DFT results

Q: What does DFT (r2SCAN) give for the W-W contact between bcc (110) faces with interfacial N at 3.5 at/nm² (listed from the bottom up, close-packed rows parallel) (remark: an idealized interface)?
A: The net Bader charge per area of the N is -5.3 e/nm².